First-principles data

bare Al(111), N atom (bonded to 2 H and C, and to Al of the surface) of intact adsorbed aniline, coverage 0.91 per nm² by PBEsol ΔSCF on r2SCAN+rVV10 geometries (remark: its lab check passed, but had no case like this) => core-level N 1s binding energy (from the Fermi level, calibrated to one measured line) 400.79 eV